Compound  Space group  Case  Functional  Electron work function [eV]
Fe4Ni  C2/m  (100) face, 5.7 Å film  DFT-PBE  4.09